At the r2SCAN shifted to the HSE06 gap level, YCuHfS₄ in Imma shows a long-wavelength refractive index of 2.83, an ε∞ of 8.00, an optical constant n at 589 nm of 3.14, a double refraction at long wavelengths of 0.046, a Δn(589 nm) of 0.049 and an absorption threshold for vertical transitions at α = 1 μm⁻¹ of 1.13 eV.
According to r2SCAN, UNi₂Sn in Fm-3m has a shortest Ni–Sn bond length of 2.81 Å and a shortest U–Ni bond length of 2.81 Å.
According to r2SCAN, SrZnAs2 in I4/mmm has an average volume per atom of 22.8 A^3/atom.
According to r2SCAN, ordered ScIn₀.₂₅Al₀.₇₅ in Pmma has a Sc 3d projected DOS at the Fermi level (states/eV per Sc atom) of 0.67, an In 5s projected DOS at the Fermi level (states/eV per In atom) of 0.011, an In 5p projected DOS at the Fermi level (states/eV per In atom) of 0.10 and an Al 3p projected DOS at the Fermi level (states/eV per Al atom) of 0.16.
At the r2SCAN level, SiO2 in C2/c shows an electron density-of-states effective mass of 0.54 m_0, an effective conduction band density of states (300 K) of 1e+19 cm^-3, a ΔE to next CB of 2.25 eV, an effective mass of holes of 4.1 m_0, a hole DOS mass mdh of 5.9 m_0 and a 300 K effective density of valence-band states NV of 3.6e+20 cm^-3.
According to r2SCAN shifted to the HSE06 gap+SOC, Cs₃Ca₂PbF₉ in P-3m1 has an absorption threshold for vertical transitions at α = 1 μm⁻¹ of 5.88 eV, a calculated absorption edge offset above Eg of 0.08 eV, an absorption threshold for vertical transitions at α = 10 μm⁻¹ of 5.94 eV, a direct optical absorption coefficient α at λ = 589 nm of 0.00 per μm and an ideal solar cell efficiency for a 0.5 μm thick absorber with direct absorption only of 0.0 %.
At the r2SCAN level, NbIr7 in Fm-3m shows an electric field gradient Vzz at Nb of 0.00 ×10²¹ V/m².
According to r2SCAN+rVV10, Ba₂AsS₃Br in Pnma has a shortest As–S bond length of 2.24 Å, a shortest Ba–S bond length of 3.15 Å and a shortest Ba–Br bond length of 3.26 Å.
At the r2SCAN+rVV10 level, C₁₃H₈N₄O in P-1 shows a calculated band gap of 3.37 eV.
According to r2SCAN, Mo₁₂Ga₂AlSi in Pmmm has a bulk modulus K of 247 GPa.
At the r2SCAN level, LiMnO4 in Cmcm shows a me*[001] of 1.4 m_0, an electron m* (∥ b) of 1.5 m_0 and an electron effective mass along a of 2.5 m_0.
At the r2SCAN level, Pd₃Au₄In in Immm shows an unscreened Drude plasma energy of 6.08 eV, a minimum unscreened plasma energy over polarizations of 5.32 eV, a localized surface plasmon resonance quality factor −ε1/ε2 at 633 nm of 0.38, a fraction of incident sunlight absorbed by an opaque specimen of 34 %, a visible light transmittance of a 10 nm film of 28 % and a spectral width of the hyperbolic regime of 0.00 eV.
At the r2SCAN level, La₆Pt₂AuN in P2₁/c shows a 5d-projected electron count per La site in the occupied bands of 2.0, a DOS-weighted average of E − EF over occupied La 5d states of -1.98 eV, a 4f-projected electron count per La site in the occupied bands of 0.2, a DOS-weighted average of E − EF over occupied La 4f states of -2.15 eV, a 5d-projected electron count per Pt site in the occupied bands of 8.9 and a DOS-weighted average of E − EF over occupied Pt 5d states of -3.43 eV.
At the r2SCAN+rVV10 level, Sc3BiSb2 in Immm shows an unscreened Drude plasma energy of 2.66 eV, a lowest plasmon energy of 15.58 eV, a fraction of incident sunlight absorbed by an opaque specimen of 55 %, a visible light transmittance of a 10 nm film of 27 %, a spectral width of the hyperbolic regime of 0.00 eV and a mean interband ε″ (800–2500 nm) of 12.
According to r2SCAN, Sr₈PtAu₂ in C2/m has a Bader volume averaged over Sr sites of 34.0 Å^3, a Bader volume averaged over Pt sites of 62.6 Å^3 and a Bader volume averaged over Au sites of 63.7 Å^3.
At the r2SCAN level, BaRhPt in Imma shows an imaginary dielectric function ε2 (interband only) at 3 eV of 11 and an imaginary dielectric function ε2 (interband only) at 5 eV of 7.1.